Calculated properties

Within WC, YAH (YAlO$_{3}$) (external pressure of 4 GPa) (remark: doubtful: it includes the strain energy of another functional's geometry) is found to have an enthalpy difference with respect to the R32 structure of -134.4 meV per atom.